Crystal  Space group  System  Functional  Remark  Result
HfO2  Pca21  Al on Hf's site next to Si on Hf's site, charge -1, C1 symmetry, local vibrational mode: the highest of 3, mainly a stretch of O-Si  PBEsol at r2SCAN's lattice  its lab check passed, but had no case like this  harmonic vibrational frequency 883 cm-1
α-cristobalite SiO2(101) with 4.9 single silanols per nm²  -  band of the O-H stretch of weakly hydrogen-bonded OH bonded to Si (the higher in wavenumber of 2 such; 2 modes per cell) at the reacting site after the step O-MoOCl3* + H → O-MoOCl2* + HCl (earlier: MoOCl4 binds at O-H and loses Cl as HCl), 1.6 nm² cell  rev-vdW-DF2  such values missed their lab check in r2SCAN+rVV10; the product may have lower forms  ω_harm (intensity-weighted mean) 3610 cm-1
β-Si3N4(0001) with 6.0 NH2 and 6.0 NH per nm²  -  band of the scissor of CH2 bonded to C and Si (one mode per cell) at the reacting site after the step N-H* + Si(nPr)(OMe)3 → N-Si(nPr)(OMe)2* + MeOH, 1.5 nm² cell  rev-vdW-DF2  such values missed their lab check in r2SCAN+rVV10; the product may have lower forms  harmonic frequency 1397 cm-1
Si(100)-(2×1) with 0.5 ML OH and 0.5 ML H (one of each on every dimer, OH all on one side of the row)  -  band of the Mo-O stretch of O bonded to Mo and Si (mixed with the Si-O stretch of O bonded to Mo and Si; one mode per cell) at the reacting site before the step O-H* + O-MoO2Cl* → (O)2MoO2* + HCl (earlier: MoO2Cl2 binds at O-H and loses Cl as HCl), cell area 1.2 nm²  rev-vdW-DF2  -  harmonic frequency 836 cm-1
pristine Ru(0001) slab  -  band of the antisymmetric C-H stretch of CH3 bonded to O (2 modes per cell) at the reacting site before the step OMe* → O* + CH3* (earlier: OMe is adsorbed alone), cell area 1.0 nm²  r2SCAN+rVV10  such values missed their lab check in r2SCAN+rVV10  ω_harm (intensity-weighted mean) 3096 cm-1; anharmonicity-corrected wavenumber (Morse model) 2964 cm-1; harmonic frequency ω of the deuterated analog (D for H) 2298 cm-1
GaN(10-10) with NH2 and H coadsorbed one per site on all first-layer Ga and N atoms respectively  -  band of the antisymmetric N-H stretch of weakly hydrogen-bonded NH2 bonded to Ga and Hf (one mode per cell) at the reacting site after the step N-H* + HfCl4 → N-HfCl3* + HCl, cell area 1.0 nm²  rev-vdW-DF2  the product may have lower forms  harmonic frequency 3373 cm-1
pristine Ir(111) slab  -  band of the antisymmetric C-H stretch of CH3 bonded to C (2 modes per cell) at the reacting site after the step Ru(EtCp)2 → C14H17Ru* + H* (Ru(EtCp)2 dissociates at a C-H bond of an ethyl's CH3), cell area 1.0 nm²  r2SCAN+rVV10  such values missed their lab check in r2SCAN+rVV10; the product may have lower forms  ω_harm (intensity-weighted mean) 3068 cm-1; anharmonicity-corrected wavenumber (Morse model) 2938 cm-1; harmonic frequency ω of the deuterated analog (D for H) 2272 cm-1